* dissociation of adsorbed CH3C(CH2)CH2 into adsorbed CH3C(CH)CH2 and H on Mo(321): harmonic transition-state theory on r²SCAN+rVV10//rev-vdW-DF2 (remark: the same calculation in rev-vdW-DF2 missed its lab check on barriers) lg(k_fwd/s⁻¹) at 200 °C 4.9, lg(k_fwd/s⁻¹) at 300 °C 6.3, lg(k_fwd/s⁻¹) at 400 °C 7.3, log10 of the backward rate constant in site⁻¹ s⁻¹ at 300 °C and unit coverages 2.4
* SiHF2(a) → SiHF(a) + F(a) on the Si-terminated (112) face of the tetragonal polymorph of WSi2: r²SCAN+rVV10//rev-vdW-DF2 (remark: not checked against measurements; the surface itself rearranges) surface reaction energy ΔE, each adsorbate in its own cell -0.34 eV
* aqueous oxidation of the Si-Si bond of Si(OH)3-SiH3 (a cluster model of silicon) by H2O2 with F⁻, stepwise oxidation mechanism, with 3 additional explicit waters, etchant as a preformed complex at 1 M: LC-ωPBE-D3(BJ)/SMD//B3LYP-D4 (remark: this method missed its lab check) G_rel of the reactant complex (RC) at 25 °C, with the infinitely separated reactants set to zero 6.4 kJ mol⁻¹, Gibbs energy change at 25 °C on going from the separated reactants to transition state 1 (Si-O formation accompanied by 2 H transfers) 63.1 kJ mol⁻¹, G(adduct intermediate) − G(separated reactants) at 25 °C 58.0 kJ mol⁻¹, second transition-state free energy at 25 °C for silicon–oxygen bond formation with hydrogen transfer and cleavage of the Si–Si and O–O bonds, referenced to infinitely separated reactants 103.8 kJ mol⁻¹, ΔG(separated reactants → product complex) at 25 °C -530.2 kJ mol⁻¹
* OH/H-terminated Si(100)-(2×1) (one of each per dimer, all OH on the same side of the dimer row), Cl atom (bonded to Si of the surface; one of 2 alike) of reacted Cl2 (split into 2 × Cl (on Si)), adsorption density 0.85 nm⁻²: r²SCAN ΔSCF on r²SCAN+rVV10 geometries (remark: other products may be lower) EB(Cl 2p3/2) (adsorbate-free surface E_vac = 0, calibrated to one experimental line) 203.80 eV
* amorphous Si3N4 with 4.3×10¹⁴ cm⁻² NH2 and 4.3×10¹⁴ cm⁻² NH, reaction N-H* + Hf(MeCp)2Me2 → N-Hf(MeCp)2Me* + CH4 (Hf(MeCp)2Me2 = dimethylbis(methylcyclopentadienyl)hafnium) at a full inhibitor layer of acetylacetone (enol) (bound by Hacac + NH2* → C5H7O2* + NH3; 3.4 per nm²), less one molecule per cell,, 10 Pa gas pressure, 1.16 nm² cell: transition-state theory on r²SCAN+rVV10 (remark: not checked against measurements; a spectator ligand has slipped on or left its metal; its edge-sharing tetrahedra may be unusually reactive; one patch of a glass that a learned potential made; the slab has a lower form; with estimated vibrations) log kb (base 10, backward reaction, s⁻¹) at 250 °C 5.8
* Ti substituting for Si at the (101) twin boundary in C54 TiSi2, 2.49 solute atoms per nm², with a the shortest axis and c the longest: r²SCAN smallest distance between an titanium atom and any silicon atom 2.53 angstrom, nearest-neighbor Ti-Ti distance (shortest) 2.65 angstrom, Bader charge of the Ti solute 0.99 e, increase in normal expansion over the pure, solute-free grain boundary 0.13 angstrom
* TiF4 adsorbed on bare Ir(111), coverage 0.98 per nm², intact: vdW-DF2 shortest Ti-Ir bond length between adsorbate and surface 2.56 angstrom
* polar orthorhombic (Pca21) HfO2 with Pr on 12.5% of the cation sites and compensating vacancies on 3.12% of the O sites, stress-free, one quasi-random Hf28Pr4O62 cell: GGA-PBEsol (remark: not checked against measurements; the polar phase is strongly distorted) K_VRH 192 GPa, shear modulus (Voigt–Reuss–Hill average) 86 GPa
* α-quartz silica [P3_221], Ir-on-Si substitution: HSE (remark: spin-orbit coupling matters here, and is left out; less sure for a partly filled d or f shell; the host's gap may be too narrow) (3-/2-) charge transition level above the VBM 7.16 eV, (3-/2-) charge transition level below the CBM 0.66 eV, (4-/3-) charge transition level above the VBM 7.44 eV, (4-/3-) charge transition level below the CBM 0.39 eV
* bare amorphous InGaZnO4 substrate, N atom (bonded to 2 C and Hf) of intact adsorbed HfCp(NMe2)3, adsorption density 0.86 nm⁻²: r²SCAN+rVV10 (remark: one small patch, and a learned potential made the glass) shortest N–C bond 1.45 angstrom, d_max(N–C) 1.46 angstrom, N–Hf bond length 2.08 angstrom, height relative to the topmost heavy atom of the surface before adsorption 1.6 angstrom
* the gas-phase reaction CoCp(CO)(SMe2) → CoCp(CO) + Me2S: a collision-limit estimate on PBE0-D3(BJ) (remark: not checked against measurements; a ground state's spin is unsure; at the collision or kT/h limit) log10 k∞ (s⁻¹), upper bound, 300 °C 13.1, log10 k∞ (s⁻¹), upper bound, 400 °C 13.1
* molybdenite (molybdenum disulphide) [P6_3/mmc], Na-on-Mo substitution: r²SCAN+rVV10 with HSE06 band edges (remark: a charge may not be stable; a lower state may be missing; an unsure finite-size correction) (3-/2-) charge transition level above the VBM 1.42 eV, (3-/2-) charge transition level below the CBM 0.06 eV
* F at the coincidence interface of Ir(111) with TiN(001), one solute atom per 1.02 nm², matched at 16:11 surface cells, rotated by 4.3°, TiN strained by 3.6% and 0.3%: r²SCAN (remark: not checked against measurements; an idealized interface, with no sites tried inside the TiN) lowest segregation energy, referenced to a substitutional site in bulk Ir (negative values favour segregation) -2.66 eV
* Al(CH3)2ClF* + IrF5* → Ir(CH3)F5* + Al(CH3)ClF* on IrAl(110) (Al/Ir termination): rev-vdW-DF2 (remark: this method missed its lab check; only an estimate, as no saddle converged) activation barrier from reactants adsorbed at infinite separation 1.74 eV
* the Σ37 (743)[-111] symmetric tilt grain boundary in bcc W: r²SCAN (remark: may depend on the cell's size) nearest-neighbor W-W distance (shortest) 2.54 angstrom
* the gas-phase dissociation Rh(allyl)(CO)2⁻ → Rh(allyl)(CO)⁻ + CO: ωB97M-V//ωB97X-D3(BJ) (remark: not checked against measurements) fragmentation energy at 0 K 1.27 eV
* amorphous In2O3, In atom (bonded to 5 O; 3.13 Å from the defect) at interstitial H (charge -1; as a hydroxyl; nearest metals In at 2.7 Å, In at 2.7 Å, In at 2.8 Å, In at 3.0 Å and In at 3.1 Å): LAK on r²SCAN geometries (remark: such values missed their lab check, which had only other elements; a learned potential made the glass; it may ionize in a larger cell; metals trap two of the electrons, and in HSE06 such forms are almost never as stable as charge +1) nuclear quadrupole interaction constant C_Q(¹¹⁵In) 150 MHz
* In-Ga-Zn oxide (amorphous, 1:3:2 metal atomic ratio), Zn atom (neighbours O at 1.91, 1.98 and 2.05 Å; H at 1.65 Å; nearest metal Ga at 3.03 Å; 1.65 Å from the defect) at interstitial H (charge -1; as H on metal; nearest metals Zn at 1.7 Å, Zn at 1.7 Å, Zn at 2.4 Å, Zn at 3.1 Å and In at 3.1 Å): r²SCAN (remark: not checked against measurements; a learned potential made the glass; usually not the lowest form at this charge; without the cell's charged background, about 0.2 eV higher per unit of positive charge; with the core hole its sign may differ) initial-state chemical shift of the Zn 1s binding energy from its mean in the defect-free film 0.14 eV, initial-state Zn 1s core-level binding energy shift relative to the same atom in the defect-free structure 0.24 eV
* gas-phase reaction WCp(CO)2(NO) → W(CO)2(NO) + Cp: a collision-limit estimate on CCSD(T)//PBE0-D3(BJ) (remark: not checked against measurements; a large T1 diagnostic) log10 k∞ (s⁻¹), upper bound, 200 °C -41.4, log10 k∞ (s⁻¹), upper bound, 300 °C -30.5, log10 k∞ (s⁻¹), upper bound, 400 °C -22.9
* 4H-silicon carbide [P6_3mc], N-on-C substitution paired with a vacant C site, 4H polytype, charge 0, spin 1/2, on the hexagonal site of C and the quasi-cubic site of C, about Cs symmetry, nucleus: Si with 4 C at 1.88 to 1.91 Å, 3.11 Å from the atom with the most spin, mean of 2 alike: DD-PBE0 on HSE06 geometries Voronoi spin population of the atom 0.006 electrons
* scission of surface-bound Al(C2H5)3Cl into surface-bound Al(C2H5)2Cl and C2H5 on the Al termination of θ-CuAl2(001): RPBE//rev-vdW-DF2 (remark: this method puts whole depositions too far uphill) surface reaction energy ΔE, each adsorbate in its own cell -0.50 eV
* gas-phase dissociative ionization e⁻ + Fe(OH)(Me-amd) → Fe(Me-amd)⁺ + OH + 2 e⁻, Me-amd: N,N'-dimethylacetamidinato: PBE0-D3(BJ)//ωB97X-D3(BJ) (remark: not checked against measurements) thermochemical threshold at 0 K 10.44 eV
* O3 adsorbed on amine-functionalized monoclinic HfO2(001) with bridging NH2 and bridging OH at 3.8 and 3.8 per nm², respectively, 0.95 intact molecules per nm²: RPBE-D3//r²SCAN+rVV10 (remark: not checked against measurements; the surface is metastable, as it has a lower form; at best metastable, as a reacted form is lower in r2SCAN+rVV10; a bond of the surface opens) adsorption energy, defined as E(adsorbate/surface) − E(surface) − E(free adsorbate) -0.71 eV
* PF3(a) → PF2(a) + F(a) on the Si-terminated (112) face of the tetragonal polymorph of MoSi2: harmonic transition-state theory on rev-vdW-DF2 (remark: this method missed its lab check on barriers) lg(k_fwd/s⁻¹) at 200 °C 12.2, lg(k_fwd/s⁻¹) at 300 °C 12.2, lg(k_fwd/s⁻¹) at 400 °C 12.3, log10 of the backward rate constant in site⁻¹ s⁻¹ at 300 °C and unit coverages 0.1, common logarithm of the reaction probability per molecule striking the surface from the gas at 300 °C -1.9
* Ru(0001) with a quarter monolayer of atomic oxygen adsorbed at hcp hollows in a (2×2) arrangement, Cl atom (bonded to 3 Ru of the surface) of reacted MoOCl4 (split into Cl3MoO (on O and Ru) and Cl (on Ru)), adsorption density 0.99 nm⁻²: PBEsol ΔSCF on r²SCAN+rVV10 geometries (remark: not checked against measurements; other products may be lower) Cl 2p3/2 binding energy plus the adsorbate-free surface's work function minus the 2p3/2 binding energy of Cl bonded to Mo in gaseous MoOCl4 -1.93 eV
* amorphous InGaZn4O7 capped with amorphous Al2O3, Ga atom (bonded to 4 O at 1.81 to 1.89 Å; 3.0 Å into the amorphous InGaZn4O7 from the interface) in a stack: HSE06 ΔSCF (remark: atoms' shifts narrowly missed their lab check; one small model of the interface) Ga 2p CLS vs. mean BE inside a-InGaZn4O7 -0.33 eV
* In-Ga-Zn oxide (amorphous, 10:1:1 metal atomic ratio), In atom (bonded to 6 O at 2.05 to 2.28 Å), defect-free quenched configuration #2: r²SCAN (remark: such values missed their lab check, which had only other elements; a learned potential made the glass) nuclear quadrupole interaction constant C_Q(¹¹⁵In) -323 MHz, electric field gradient asymmetry parameter 0.57
* Si4O5N2-covered Si(001), Si atom (bonded to 1 F at 1.58 Å, 1 O at 1.61 Å and 2 N at 1.72 to 1.76 Å; bonded to the added F; 1.8 Å into the amorphous Si4O5N2 from the interface) at a Si dangling bond (backed by two N and one O) with added F (charge 0; 2.4 Å into the amorphous Si4O5N2 from the interface) in a stack: HSE06 ΔSCF (remark: atoms' shifts narrowly missed their lab check; one small model of the interface; the frozen core made Si's shifts 12% too large in test molecules) change in the same atom's Si 2p binding energy on introducing the defect 0.88 eV
* gas-phase reaction ZrEt3 → ZrEt2 + Et: ωB97M-V//PBE0-D3(BJ) (remark: not checked against measurements; a ground state's spin is unsure) ΔH_diss(298 K) of the bond 271.7 kJ mol⁻¹, Gibbs free energy change of the reaction at 298 K and 1 bar 228 kJ mol⁻¹, Gibbs free energy change of the reaction at 500 K and 1 bar 195 kJ mol⁻¹, Gibbs free energy change of the reaction at 700 K and 1 bar 162 kJ mol⁻¹
* amorphous In-Ga-Zn oxide (In:Ga:Zn = 1:2:1), O atom (neighbours Zn at 1.95 Å (which has 4 O), Zn at 1.97 Å (5 O), In at 2.11 Å (5 O), Zn at 2.13 Å (4 O); 2.52 Å from the defect) at interstitial H (charge 0; as unbonded H; nearest metals Zn at 2.3 Å, Ga at 2.5 Å, Zn at 2.7 Å, Ga at 2.7 Å and In at 2.7 Å): HSE06 on r²SCAN geometries (remark: a learned potential made the glass; this form is never the stable one in HSE06) one-third of the trace of the ¹⁷O hyperfine tensor -14.3 MHz, smallest-magnitude principal value of the ¹⁷O hyperfine tensor -6.2 MHz, oxygen-17 principal hyperfine parameter A of intermediate magnitude -6.4 MHz, ¹⁷O HFC tensor principal value of greatest magnitude -30.1 MHz
* bare Co(0001) surface, surface Co atom (bonded to 9 Co, and to 2 C of the adsorbate; 0.1 Å above the adsorbate-free surface's top heavy atom) beside intact adsorbed hexafluorobutadiene, adsorption density 1.19 nm⁻²: PBEsol ΔSCF on r²SCAN+rVV10 geometries (remark: its lab check passed, but had no case like this; its calibration, in a metal, may not carry over; about the mean of a spin-split line) binding energy Eb of the cobalt 2p3/2 level with respect to the Fermi energy after calibration to one experimental line 778.49 eV
* gas-phase dissociation InF3(NHMe2) → InF2(NHMe2) + F: B2GP-PLYP-D3(BJ)//ωB97X-D3(BJ) (remark: not checked against measurements) ΔE_diss(0 K) 4.81 eV